DD-r2SCAN gives a complex of a vacant Si site and F at the C position in 4H-SiC (hexagonal (h) C site and quasicubic (k) Si site, spin moment 0 μB (q = -1) and 1 μB (q = -2), metastable at q = -2) (remark: a lower electronic state was found; such values missed their lab check) a ΔE_rel at q = -1, initial geometry q = -2 of 0.76 eV, an electron–phonon coupling strength (Huang–Rhys factor) in charge state -1, from the geometry of charge state -2 of 16, an energy of the effective phonon mode at charge -1, 1D configuration coordinate for the -1/-2 transition of 44 meV, a ΔE_rel at q = -2, initial geometry q = -1 of 0.52 eV, an electron–phonon coupling strength (Huang–Rhys factor) in charge state -2, from the geometry of charge state -1 of 11 and an energy of the effective phonon mode at charge -2, 1D configuration coordinate for the -1/-2 transition of 40 meV.

HSE predicts that Te at the O position in baddeleyite-type HfO2 (4-fold Hf-coordinated O site, mean distance 2.20 Å, total magnetic moment 1 μB for q = +3 and 0 μB for q = +2, metastable configuration for q = +2) (remark: it has rearranged away from the named sites; one charge is never the lowest (negative U); such values missed their lab check) has a ΔE_rel at q = +3, initial geometry q = +2 of 1.17 eV, an electron–phonon coupling strength (Huang–Rhys factor) in charge state +3, from the geometry of charge state +2 of 37, an energy of the effective phonon mode at charge +3, 1D configuration coordinate for the +3/+2 transition of 27 meV, a ΔE_rel at q = +2, initial geometry q = +3 of 1.34 eV, an electron–phonon coupling strength (Huang–Rhys factor) in charge state +2, from the geometry of charge state +3 of 43 and an energy of the effective phonon mode at charge +2, 1D configuration coordinate for the +3/+2 transition of 27 meV.

HSE predicts that Ge at the N position in beta-Si3N4 (3-fold Si-coordinated N site, mean distance 1.73 Å, total magnetic moment 1 μB for q = 0 and 0 μB for q = -1, metastable configuration for q = -1) (remark: one charge is never the lowest (negative U); such values missed their lab check) has a ΔE_rel at q = 0, initial geometry q = -1 of 0.72 eV, an electron–phonon coupling strength (Huang–Rhys factor) in charge state 0, from the geometry of charge state -1 of 9.1, an energy of the effective phonon mode at charge 0, 1D configuration coordinate for the 0/-1 transition of 69 meV, a ΔE_rel at q = -1, initial geometry q = 0 of 0.73 eV, an electron–phonon coupling strength (Huang–Rhys factor) in charge state -1, from the geometry of charge state 0 of 9.1 and an energy of the effective phonon mode at charge -1, 1D configuration coordinate for the 0/-1 transition of 70 meV.

HISS predicts that the Si self-interstitial in α-quartz SiO2 (net spin moment: 1 μB for charge +3, 0 μB for charge +2) (remark: one charge is never the lowest (negative U); an unsure charge correction; such values missed their lab check) has a ΔE_rel at q = +3, initial geometry q = +2 of 1.99 eV, an electron–phonon coupling strength (Huang–Rhys factor) in charge state +3, from the geometry of charge state +2 of 48, an energy of the effective phonon mode at charge +3, 1D configuration coordinate for the +3/+2 transition of 36 meV, a ΔE_rel at q = +2, initial geometry q = +3 of 1.87 eV, an electron–phonon coupling strength (Huang–Rhys factor) in charge state +2, from the geometry of charge state +3 of 56 and an energy of the effective phonon mode at charge +2, 1D configuration coordinate for the +3/+2 transition of 29 meV.

HISS gives Sn on Si's site next to interstitial H in diamond cubic Si (Fd-3m) (net spin 0 μB at charge +1 and 1 μB at charge 0, in a metastable form at charge 0) (remark: one charge is never the lowest (negative U); such values missed their lab check) a ΔE_rel at q = +1, initial geometry q = 0 of 0.10 eV, an electron–phonon coupling strength (Huang–Rhys factor) in charge state +1, from the geometry of charge state 0 of 8.0, an energy of the effective phonon mode at charge +1, 1D configuration coordinate for the +1/0 transition of 12 meV, a ΔE_rel at q = 0, initial geometry q = +1 of 0.06 eV, an electron–phonon coupling strength (Huang–Rhys factor) in charge state 0, from the geometry of charge state +1 of 5.3 and an energy of the effective phonon mode at charge 0, 1D configuration coordinate for the +1/0 transition of 12 meV.

HISS predicts that P at the Al position in alpha-Al2O3 (R-3c) (net spin moment: 0 μB for charge 0, 1 μB for charge -1) (remark: such values missed their lab check) has a ΔE_rel at q = 0, initial geometry q = -1 of 2.69 eV, an electron–phonon coupling strength (Huang–Rhys factor) in charge state 0, from the geometry of charge state -1 of 46, an energy of the effective phonon mode at charge 0, 1D configuration coordinate for the 0/-1 transition of 54 meV, an energy of the effective phonon mode at charge -1, 1D configuration coordinate for the 0/-1 transition of 46 meV and an emission FWHM at 0 K for hole capture in charge state -1 of 0.60 eV.

HISS predicts that a complex of Si at the Ga position and Cd at the Ga position in GaN (gallium nitride) (net spin moment: 1 μB for charge +1, 0 μB for charge 0) (remark: such values missed their lab check) has a ΔE_rel at q = +1, initial geometry q = 0 of 0.54 eV, an electron–phonon coupling strength (Huang–Rhys factor) in charge state +1, from the geometry of charge state 0 of 14, an energy of the effective phonon mode at charge +1, 1D configuration coordinate for the +1/0 transition of 31 meV, a ΔE_rel at q = 0, initial geometry q = +1 of 0.68 eV, an electron–phonon coupling strength (Huang–Rhys factor) in charge state 0, from the geometry of charge state +1 of 16 and an energy of the effective phonon mode at charge 0, 1D configuration coordinate for the +1/0 transition of 37 meV.

HSE predicts that N at the O position in monoclinic Ga2O3 (3-fold Ga-coordinated O site, mean distance 1.87 Å, total magnetic moment 1 μB for q = 0 and 0 μB for q = -1, metastable configuration for q = -1) (remark: such values missed their lab check) has a ΔE_rel at q = 0, initial geometry q = -1 of 1.09 eV, an electron–phonon coupling strength (Huang–Rhys factor) in charge state 0, from the geometry of charge state -1 of 23, an energy of the effective phonon mode at charge 0, 1D configuration coordinate for the 0/-1 transition of 41 meV, a ΔE_rel at q = -1, initial geometry q = 0 of 1.12 eV, an electron–phonon coupling strength (Huang–Rhys factor) in charge state -1, from the geometry of charge state 0 of 23 and an energy of the effective phonon mode at charge -1, 1D configuration coordinate for the 0/-1 transition of 43 meV.

HISS gives a vacant La site in hexagonal La2O3 (P-3m1) (overall spin moment 1 μB when the defect charge is 0, 0 μB when it is -1, metastable arrangement when it is 0) (remark: the same atoms are lower as another defect; such values missed their lab check) a ΔE_rel at q = 0, initial geometry q = -1 of 1.18 eV, an electron–phonon coupling strength (Huang–Rhys factor) in charge state 0, from the geometry of charge state -1 of 44, an energy of the effective phonon mode at charge 0, 1D configuration coordinate for the 0/-1 transition of 22 meV, a ΔE_rel at q = -1, initial geometry q = 0 of 1.30 eV, an electron–phonon coupling strength (Huang–Rhys factor) in charge state -1, from the geometry of charge state 0 of 44 and an energy of the effective phonon mode at charge -1, 1D configuration coordinate for the 0/-1 transition of 25 meV.

r²SCAN gives Rh at the Zr position in m-ZrO2 (overall spin moment 1 μB when the defect charge is -4, 0 μB when it is -5, metastable arrangement when it is -5) (remark: one charge is never the lowest (negative U); it has rearranged away from the named sites; one charge would lose its carrier to a band; from an extrapolated curve; such values missed their lab check) a ΔE_rel at q = -5, initial geometry q = -4 of 1.52 eV.

HSE gives N on O's site in InGaZnO4 (P2/m) (with its cations ordered, on the O site with 3 In + 1 Zn neighbours at a mean 2.12 Å, net spin 1 μB at charge +4 and 2 μB at charge +3, in a metastable form at charge +3) (remark: it has rearranged away from the named sites; one charge is never the lowest (negative U); an unsure charge correction; such values missed their lab check) a ΔE_rel at q = +4, initial geometry q = +3 of 1.05 eV, an electron–phonon coupling strength (Huang–Rhys factor) in charge state +4, from the geometry of charge state +3 of 46, an energy of the effective phonon mode at charge +4, 1D configuration coordinate for the +4/+3 transition of 19 meV, an energy of the effective phonon mode at charge +3, 1D configuration coordinate for the +4/+3 transition of 17 meV and an emission FWHM at 0 K for hole capture in charge state +3 of 0.43 eV.